Calculated properties

crystal; space group; theory; result
tetragonal CrW4; I4/m, tetragonal; DFT (r2SCAN); "CIELAB lightness L* 80; colour parameter a* 1; color parameter b* 1; CIELAB chroma C* 2"
cubic Cs3SbTe4; I-43m, cubic; r2SCAN+rVV10; "average net Bader charge per Cs atom 0.76 e; average net Bader charge per Sb atom 0.56 e; average net Bader charge per Te atom -0.71 e"